Mg2Sc2MnS6, (110)-cut slab, ~10 Å thick, indexed on the ordered crystal's axes, outermost S replaced by O
functional: HSE06
magnetization M: 0.45 μ_B/atom

rhombohedral Pd2NiAu (11-20) surface (R-3m), 9.6 Å slab
functional: HSE06
remark: doubtful: the cells may be in different spin or electronic states, so their differences needn't come from the stated change
magnetization M: 0.41 μ_B/atom

monoclinic MnSnS4 (P2/m), two-dimensional crystal, 2L
functional: r²SCAN+rVV10
magnetization M: 0.50 μ_B/atom

tetragonal Fe4Rh5Cu (101) surface (P4/mmm), 5.8 Å slab
functional: r²SCAN+rVV10
magnetization M: 1.93 μ_B/atom